DFT results

compound  space group  case  theory  remark  result
zirconium germanate (ZrGeO$_4$)  I$\bar{4}$m2, no. 119  -  PBEsol+U  doubtful  m$_h$* (harmonic average over directions) 5.958 mₑ
Mg2Zn2Si4P3N5  P1  -2% uniaxial strain along [100]  DFT-r2SCAN  -  theoretical energy gap 1.88 eV